Calculated properties

formula  space group  theory  remark  result
GaS(0001) with a RbHoO2(0001) overlayer  -  r²SCAN+rVV10  -  work per unit area to separate the interface into two free surfaces 0.261 J m-2; minimum atom–atom distance between film and substrate 3.64 Å; interface dipole barrier -2.39 eV
Mo2AsP3  Cm  r²SCAN  -  volumetric mass density 6.51 g/cm³; energy relative to competing phases 31 meV atom⁻¹; cohesive energy E_c 4.53 eV atom⁻¹; electronic DOS g(E_F) 0.17 per eV per atom
CeO2(110) with a CoPt(100) overlayer  -  r²SCAN+rVV10  -  minimum atom–atom distance between film and substrate 1.88 Å; interface dipole barrier 1.17 eV
trigonal Si3N4(10-10) with an AlAs(110) overlayer, lattice match 2  -  r²SCAN+rVV10  -  work per unit area to separate the interface into two free surfaces 1.81 J m-2; minimum atom–atom distance between film and substrate 1.78 Å; interface dipole barrier 0.718 eV
TiO2(101) (P42/mnm) with a GeS(100) overlayer  -  r²SCAN+rVV10  -  work per unit area to separate the interface into two free surfaces 0.369 J m-2; minimum atom–atom distance between film and substrate 2.78 Å; interface dipole barrier 0.116 eV
TiIr3(111) with a Zr(0001) overlayer  -  r²SCAN+rVV10  -  work per unit area to separate the interface into two free surfaces 5.60 J m-2; minimum atom–atom distance between film and substrate 2.71 Å; Φ(Zr) − Φ(TiIr3) -0.679 eV
ZnF2(101) grown on monoclinic Ga2O3(100)  -  r²SCAN+rVV10 with HSE06 band edges  -  valence band lineup (ZnF2 measured from Ga2O3) -0.794 eV; conduction band lineup (ZnF2 measured from Ga2O3) 1.19 eV
IrTi on amorphous HfO2  -  r²SCAN  a learned potential made the glass; this method failed a lab check: effective work function on HfO₂  Φ_m,eff 3.88 eV
film of Cr(110) on LiYF4(112)  -  r²SCAN+rVV10 with HSE06 band edges  -  barrier height Φ_Bn 3.65 eV
GeSb2Te4(0001) with a TiO2(101) (I41/amd) overlayer  -  r²SCAN+rVV10  -  work per unit area to separate the interface into two free surfaces 0.263 J m-2; minimum atom–atom distance between film and substrate 3.09 Å; interface dipole barrier 0.325 eV
P4/mmm MnPt(001) on Pm-3m YPt3(110), fit 2  -  r²SCAN+rVV10  -  work per unit area to separate the interface into two free surfaces 4.20 J m-2; minimum atom–atom distance between film and substrate 2.40 Å; Φ(MnPt) − Φ(YPt3) -0.372 eV
CaMgC2O6(10-14) grown on BaTe(100)  -  r²SCAN+rVV10 with HSE06 band edges  -  valence band lineup (CaMgC2O6 measured from BaTe) -3.38 eV; conduction band lineup (CaMgC2O6 measured from BaTe) 1.77 eV
Pnma NiGe(001) on Cmc21 Zn2PN3(100)  -  r²SCAN+rVV10  -  minimum atom–atom distance between film and substrate 1.95 Å; interface dipole barrier 0.655 eV
P-3m1 ZrSe2(0001) on F-43m InSb(110)  -  r²SCAN+rVV10 with HSE06 band edges  -  valence band lineup (ZrSe2 measured from InSb) -0.664 eV; conduction band lineup (ZrSe2 measured from InSb) 0.0930 eV
YSe(100)/SiO2(001) (I-42d) interface, lattice match 2  -  r²SCAN+rVV10 with HSE06 band edges  this method failed a lab check: a barrier's change between two metals on one substrate  barrier height Φ_Bn 2.39 eV; barrier height Φ_Bp 5.44 eV
Bi2Te3(0001) with a ZnSe(110) overlayer  -  r²SCAN+rVV10  -  work per unit area to separate the interface into two free surfaces 0.241 J m-2; minimum atom–atom distance between film and substrate 3.60 Å; interface dipole barrier 0.0986 eV
Fm-3m LiCl(100) on P43212 ZnP2(001)  -  r²SCAN+rVV10 with HSE06 band edges  -  valence band lineup (LiCl measured from ZnP2) -2.79 eV; conduction band lineup (LiCl measured from ZnP2) 2.98 eV
Sr2ZnN2(110) with a RuO2(101) overlayer  -  r²SCAN+rVV10  -  minimum atom–atom distance between film and substrate 2.18 Å; interface dipole barrier 2.22 eV
Ir(111) with a LiTl(111) overlayer  -  r²SCAN+rVV10  -  work per unit area to separate the interface into two free surfaces 2.88 J m-2; minimum atom–atom distance between film and substrate 2.54 Å; Φ(LiTl) − Φ(Ir) -2.41 eV
Cu(110)/Sr2Ta2O7(010) interface  -  r²SCAN+rVV10 with HSE06 band edges  this method failed a lab check: a barrier's change between two metals on one substrate  barrier height Φ_Bn 0.0726 eV; barrier height Φ_Bp 4.28 eV
Gd3GaO6(110) with a TiAl3(001) overlayer  -  r²SCAN+rVV10  this method failed a lab check: work of separation  work per unit area to separate the interface into two free surfaces 1.51 J m-2
R3m MoS2(0001) on P42/mnm MgF2(101)  -  r²SCAN+rVV10 with HSE06 band edges  -  valence band lineup (MoS2 measured from MgF2) 4.91 eV; conduction band lineup (MoS2 measured from MgF2) -3.31 eV
Ti5Si3(10-10)/ScNbO4(110) interface  -  r²SCAN+rVV10 with HSE06 band edges  this method failed a lab check: a barrier's change between two metals on one substrate  barrier height Φ_Bn 0.602 eV; barrier height Φ_Bp 4.53 eV
hexagonal C(0001)/RbAu(110) interface  -  r²SCAN+rVV10 with HSE06 band edges  this method failed a lab check: a barrier's change between two metals on one substrate  barrier height Φ_Bn 0.740 eV; barrier height Φ_Bp -0.560 eV